1. t-ZrO2: HSEsol calculated smallest direct gap 5.753 eV [experimental value: ZrO2 (tetragonal, P42/nmc): smallest direct gap = 5.87 eV (film, nanostructure, 5 nm layers in Al2O3 nanolaminate, Al2O3 absorption subtracted, optical transmission and reflection)]
2. ordered Hg0.2Zn0.8S (space group No. 82): r2SCAN hole mass (harmonic mean over directions) 0.365 m_e
3. CaIrGa6 (space group No. 123): r2SCAN calculated band gap 0.00 eV
4. Ti2SnPtS8 (space group No. 10), (001) plane strained biaxially by -1%: rev-vdW-DF2 density of states within about 0.4 eV of the Fermi level 0.264 states/eV per atom, energy relative to the unstrained cell 1.853 meV/atom, mean in-plane stress, positive in tension -1.393 GPa